Computed values

When a Zn atom (bonded to 4 O at 1.92 to 2.13 Å) in amorphous indium gallium zinc oxide with an atomic ratio of In:Ga:Zn = 1:3:6 (sample 4, generated by quenching, no defect introduced) is calculated with HSE06 on r2SCAN geometries (remark: such values missed their lab check; a learned potential made the glass), the C_Q(⁶⁷Zn) is 37.8 MHz.
We ran transition-state theory on ωB97M-V//r2SCAN+rVV10 on the reaction O-H* + Hf(NMe2)4 → O-Hf(NMe2)3* + HNMe2 (Hf(NMe2)4 = tetrakis(dimethylamido)hafnium) at a full inhibitor layer of pyrrole (bound by pyrrole + OH* → C4H4N* + H2O; 3.3 per nm²) on a-HfO2 with a surface OH coverage of 6.7 per nm² (at a gas pressure of 10 Pa, in a 1.19 nm² simulation cell) (remark: not checked against measurements; an unconfirmed saddle; one patch of a glass that a learned potential made; with estimated vibrations) and found that its activation energy of the reaction from the adsorbed state, from the local Arrhenius slope at 250 °C is 0.74 eV, its log10 of the first-order rate constant for reaction of the adsorbed species, in s⁻¹, at 250 °C is 0.6, its base-10 logarithm of the reverse rate coefficient in s⁻¹ at 250 °C is 10.0 and its log10 of the reaction probability per surface collision at 250 °C is -8.7.
When palladium on an aluminum site at an antiphase domain boundary lying on (111) in Al3Sc (Pm-3m, #221) (R = 1/2[1-10]) is calculated with PBEsol on rescaled r2SCAN geometries (VASP) (remark: not checked against measurements), the E_seg at the site nearest the fault plane, negative for binding is 0.241 eV and the minimum segregation energy among sites near the fault, negative if attractive is 0.134 eV.
When the reaction NH2* + BuSH → SBu* + NH3 (BuSH = butanethiol) on a-Si3N4 slab terminated by NH2 (4.3 nm⁻²) and NH (4.3 nm⁻²) (at a gas pressure of 10 Pa, in a 1.16 nm² simulation cell) is calculated with transition-state theory on HSE06-D3(BJ)//r2SCAN+rVV10 (remark: r2SCAN+rVV10 missed its lab check on sticking probabilities; its edge-sharing tetrahedra may be unusually reactive; one patch of a glass that a learned potential made; the slab has a lower form), the log10 of the site-normalized net reaction rate in s⁻¹ at 150 °C, with competing channels neglected is -5.0, the log10 of the site-normalized net reaction rate in s⁻¹ at 250 °C, with competing channels neglected is -4.4, the log10 of the site-normalized net reaction rate in s⁻¹ at 350 °C, with competing channels neglected is -3.9 and the log10 of the site-normalized net reaction rate in s⁻¹ at 450 °C, with competing channels neglected is -3.6.
We ran r2SCAN + T-matrix and Boltzmann transport on a N_O center in alpha-Al2O3 (R-3c, #167) (q = +5, N relaxed off-site to a vacancy–interstitial-like geometry, no electron–phonon scattering, defect density 1e20 cm⁻³) (remark: this method missed its lab check on dopants that give free carriers) and found that its average mass-only phonon-defect scattering rate at 2 THz is 0.00037 ns⁻¹, its average mass-only phonon-defect scattering rate at 3 THz is 0.0018 ns⁻¹, its average mass-only phonon-defect scattering rate at 4 THz is 0.0058 ns⁻¹, its average mass-only phonon-defect scattering rate at 6 THz is 0.030 ns⁻¹, its average mass-only phonon-defect scattering rate at 8 THz is 0.075 ns⁻¹ and its average mass-only phonon-defect scattering rate at 12 THz is 2.1 ns⁻¹.
We ran scalar-relativistic PBE0 on the Ta–Tl pair (neutral atoms, isolated) (CM-frame energies, classical scattering off the repulsive wall of the lowest electronic state found) (remark: not checked against measurements) and found that its diffusion cross section at 100 eV is 5.85 Å², its diffusion cross section at 300 eV is 3.81 Å², its diffusion cross section at 1000 eV is 2.26 Å² and its diffusion cross section at 3000 eV is 1.32 Å².
We ran PBE0-D3(BJ)/SMD//B3LYP-D4 with no outer waters on the aqueous conversion of [Cu(C2H3N3)(H2O)5]²⁺ (octahedral, doublet, ligand bound by 1 ring N, protonated at ring N) to [Cu(C2H3N3)(H2O)3]²⁺ (square planar, doublet, ligand bound by 1 ring N, protonated at ring N) (balanced by liquid water; ligand, in any protonation state: 1,2,3-triazole) (remark: not checked against measurements) and found that its standard-state Gibbs free energy change (25 °C) is 22.9 kJ/mol.
When the reaction of the F⁻ anion with the silicon nitride model compound Si(NHSiH3)(OH)2-NHSiH3 to break the Si–N bond under aqueous conditions (explicit solvation by 3 further H2O, 1 mol dm⁻³ etchant, by an associative mechanism) is calculated with ωB97M-V/C-PCM//B3LYP-D4 (remark: this method missed its lab check; in ωB97M-V/SMD it lies below a neighboring minimum, so is no barrier from that side), the ΔG of TS2 vs. separated reactants (H transfer, 25 °C) is 55.6 kJ/mol.
When the reaction O-H* + SiH4 → O-SiH3* + H2 on a-SiO2 with a surface OH coverage of 4.1 per nm² (simulation cell cross-section 1.45 nm²) is calculated with optB88-vdW//r2SCAN+rVV10 (remark: not checked against measurements; one patch of a glass that a learned potential made; the slab has a lower form), the adsorbed-product state energy with respect to the isolated reactants is -1.02 eV, the overall energy change of reaction from isolated reactants to isolated products is -0.98 eV and the energy cost of desorbing the volatile by-product is 0.04 eV.
We ran r²SCAN on a W_i center in ZB GaAs (charge 0, atom: Ga with 4 As at 2.41 to 2.50 Å and 1 W at 2.56 Å, 2.6 Å from the defect) and found that its ground-state Bader charge of Ga is 0.60 e and its defect-induced change in the Bader charge on gallium is -0.07 e.
We ran r2SCAN with semicore states on an O atom (bonded to 1 In, 2 Ga and 1 Zn at 1.87 to 2.22 Å) in amorphous indium gallium zinc oxide with an atomic ratio of In:Ga:Zn = 1:1:2 (sample 3, generated by quenching, no defect introduced) (remark: such values missed their lab check; a learned potential made the glass; the sign means little, as η is near 1) and found that its ¹⁷O QCC (C_Q) is -2.26 MHz.
When the gas-phase reaction Pt(CO)3(NH3) → Pt(CO)2(NH3) + CO is calculated with a collision-limit estimate on ωB97M(2)//PBE0-D3(BJ) (remark: not checked against measurements), the log10(k∞,max/s⁻¹) at 200 °C is 11.1 and the log10(k∞,max/s⁻¹) at 300 °C is 12.3.
When solid Ru(C4H6)(CO)3 (C4H6 has SMILES C=CC=C) (molecular crystal, space group Pnma, 4 formula units per primitive cell, hypothetical packing copied from the Fe analogue) is calculated with rev-vdW-DF2 (remark: this method missed its lab check on differences between like compounds; probably too high, as the crystal has no thermal expansion or disorder), the entropy of sublimation at 298 K and 1 bar is 188 J/(mol K).
We ran r2SCAN with HSE06 band edges on Mn on Ge's site in diamond-cubic Ge (Fd-3m) (in the growth that favours it most, with chemical potentials relative to the elements of -0.45 eV for Mn and 0 eV for Ge) (remark: an unsure finite-size correction; not converged with the cell's size; not checked against measurements) and found that its formation energy (charge 0, Fermi level at VBM) is 1.59 eV.
We ran r²SCAN on the Σ53 (950)[001] symmetric tilt grain boundary in bcc W (remark: this method missed its lab check) and found that its grain boundary energy is 2.915 J m⁻² and its V_xs/A is 0.32 Å.
When the third transition state in the aqueous cleavage of the Si-N bond of Si(NH2)2F-N(SiH3)2 (a cluster model of silicon nitride) by water (3 further explicit waters, in pure water, associative path; at this point: H transfer) is calculated with ωB97M-V/SMD//B3LYP-D4, the Wiberg bond index of the Si–N bond to the leaving group is 0.67, the charge of the central Si in Knizia's intrinsic atomic orbital scheme is 1.83 e and the IAO-derived partial atomic charge on the N being displaced is -1.34 e.
When the gas-phase electron-impact dissociative ionization e + SiF3(O2CH) → SiF3⁺ + O2CH + 2e is calculated with CCSD(T)//ωB97X-D3(BJ) (remark: not checked against measurements), the thermodynamic threshold (T = 0 K) is 14.67 eV.
We ran LC-ωPBE-D3(BJ)/SMD//B3LYP-D4 on the aqueous cleavage of the Si-Ge bond of Si(GeH3)2F-GeH3 (a cluster model of SiGe) by HF2⁻ (3 further explicit waters, etchant at 1 mol/L, associative path) (remark: this method missed its lab check) and found that its complexation free energy at 25 °C (reactant complex minus separated reactants) is 26.4 kJ/mol, its relative free energy ΔG of the adduct IM1 at 25 °C (separated reactants taken as zero) is 25.4 kJ/mol, its G(INT2) − G(separated reactants) at 25 °C (bond broken, new group on the center) is 78.6 kJ/mol and its free energy of the product complex with respect to the isolated reactants at 25 °C is -67.1 kJ/mol.
When HfB12 (Fm-3m) is calculated with optB88-vdW//rev-vdW-DF2 (remark: not checked against measurements), the harmonic-level free energy change on formation from the elements at 200 °C is -0.209 eV atom⁻¹, the harmonic-level free energy change on formation from the elements at 300 °C is -0.212 eV atom⁻¹ and the harmonic-level free energy change on formation from the elements at 400 °C is -0.214 eV atom⁻¹.
When a Mg_i center in ZB InP (q = +2, without phonon-carrier scattering) is calculated with PBEsol (partly with r2SCAN force constants) + T-matrix and Boltzmann transport (remark: the same calculation in r2SCAN missed its lab check on dopants that give free carriers; the defect's scattering is probably a little low), the concentration of defects at which the phonon thermal conductivity at 300 K falls by 10% is 6.6e+18 cm⁻³ and the concentration of defects at which the phonon thermal conductivity at 300 K falls by 50% is 1e+20 cm⁻³.
We ran PBE0-D3(BJ)//ωB97X-D3(BJ) on the gas-phase EI fragmentation pathway InH(OH) + e⁻ → In(OH) + H⁺ + 2e⁻ (remark: not checked against measurements) and found that its thermodynamic threshold (T = 0 K) is 14.52 eV.
We ran RPBE//rev-vdW-DF2 on the reaction Ti(CH3CH(CH3)O)2N* + H* → Ti(CH3CH(CH3)O)N* + CH3CH(CH3)OH* on N/Ti-terminated TiN(100) (remark: this method puts whole depositions too far uphill) and found that its surface reaction energy ΔE, each adsorbate in its own cell is 1.46 eV.
We ran LDA on Y/P co-substituted HfO2 (monoclinic, P21/c) with cation fractions of 9.38% and 9.38%, respectively (stress-free, Hf26Y3P3O64 SQS supercell, one configuration) (remark: not checked against measurements) and found that its shortest edge length of the pseudo-cubic unit cell is 5.110 Å, its intermediate pseudo-cubic cell parameter is 5.139 Å and its longest pseudocubic lattice constant is 5.305 Å.
When an In atom (in Cl2In; bonded to 2 Cl, and to Co and 2 Si of the surface) of reacted InCl3 (split into Cl2In (on Co and Si) and Cl (on Co and Si)) on bare CoSi2(111), ending in a Si-Co-Si trilayer (coverage 0.91 per nm²) is calculated with r2SCAN ΔSCF on r2SCAN+rVV10 geometries (remark: its lab check passed, but had no case like this; its calibration, in a metal, may not carry over; other products may be lower), the E_B(In 3d5/2) (E_F = 0, calibrated to one experimental line) is 444.61 eV.
When atomic H_ads on the (111) face of Pt (Fm-3m, #225) (unreconstructed, with the A step (close-packed, with a square microfacet), on the vicinal (557) surface with terraces 13.6 Å wide, one H per 8.3 Å of step, with H at the step, in an fcc hollow, bonded to 2 Pt of the terrace and 1 Pt of the step's edge) is calculated with GGA-PBEsol, the height relative to the unrelaxed step edge is 0.91 Å, the lateral offset from the unrelaxed step edge toward the lower terrace is -1.78 Å and the minimum H-Pt distance is 1.86 Å.
We ran r2SCAN+rVV10 on an individual Ru ad-atom on Ru(0001) whose topmost layer has one in four atoms replaced by Bi (remark: not checked against measurements; the program warned about an electronic state; the slab's magnetism may be an artefact; the clean slab's structure differs between functionals; the added element's arrangement is assumed) and found that its lowest-barrier direction's hop activation energy is 0.941 eV and its surface exchange barrier is 0.653 eV.
We ran harmonic transition-state theory on optB88-vdW//rev-vdW-DF2 on *CHCHCHCHCHC → *CHCHCH + *CHCHC on the Si-terminated (112) facet of tetragonal-phase MoSi2 (remark: the same calculation in rev-vdW-DF2 missed its lab check on barriers) and found that its lg(k_fwd/s⁻¹) at 200 °C is -2.2, its lg(k_fwd/s⁻¹) at 300 °C is 0.5, its lg(k_fwd/s⁻¹) at 400 °C is 2.3 and its 300 °C reverse rate constant per site at unit coverages, log10(k/s⁻¹) is -0.2.
We ran ωB97M-V without VV10//ωB97X-D3(BJ) on gaseous Ru(acac) (name: (acetylacetonato)ruthenium) (remark: not checked against measurements; a ground state's spin is unsure) and found that its mean static electronic polarizability ⟨α⟩ is 16.8 Å3.
When an atomic Si overlayer on Ni-terminated δ-Ni2Si(100), with axes b < a < c (cell cross-section 1.05 nm^2) is calculated with r2SCAN+rVV10//rev-vdW-DF2 (remark: not checked against measurements; the surface itself rearranges; at best metastable in rev-vdW-DF2), the E_f per adsorbate at 21.0 nm⁻² (average, referenced to SiH4(g) and H2(g)) is -0.11 eV.
We ran LAK on r2SCAN geometries on an O atom (bonded to 3 In; 2.76 Å from the defect) at interstitial H (charge +1; as a hydroxyl; nearest metals In at 2.6 Å, In at 2.7 Å, In at 2.8 Å, In at 2.9 Å and In at 3.1 Å) in In2O3 (amorphous) (remark: such values missed their lab check; a learned potential made the glass) and found that its ¹⁷O QCC (C_Q) is 2.70 MHz.
We ran LDA on m-ZrO2 (space group P21/c) with substitutional La at 3.12% and Gd at 3.12% of cation sites plus charge-compensating vacancies at 1.56% of O sites (stress-free, Zr30LaGdO63 SQS supercell, one configuration) and found that its ε_r^S (static, mean) is 19.8, its lowest principal static dielectric constant at constant strain is 16.5, its intermediate principal value of the clamped static dielectric tensor is 20.8 and its maximum principal static dielectric constant, strain-clamped is 22.1.
When the reaction Ti(N(CH3)2)3Cp(g) + 2 SiH3N(CH3)2(g) → TiSi2(s) + 5 CH3NCH2(g) + 5/2 C2H4(g) + 3 H2(g) is calculated with RPBE//rev-vdW-DF2 (remark: this method missed its lab check, putting depositions too far uphill), the E_elec(products) − E_elec(reactants) is 5.01 eV, the reaction free energy ΔG(T = 200 °C, p_i = 1 bar for each gas) is -0.84 eV, the reaction free energy ΔG(T = 300 °C, p_i = 1 bar for each gas) is -1.92 eV and the reaction free energy ΔG(T = 400 °C, p_i = 1 bar for each gas) is -3.00 eV.